c-Si, vacancy–O complex (v_Si–O_i), charge +1, spin 1/2, about C2v symmetry, nucleus: Si with 4 Si at 2.35 to 2.37 Å, 3.63 Å from the atom with the most spin, mean of 4 alike; DFT-HSE06 (remark: the isotropic part lacks core polarization); isotropic ²⁹Si hyperfine parameter A_iso: -18.1 MHz; anisotropic part b of the silicon-29 hyperfine interaction (where A∥ = a + 2b): -1.65 MHz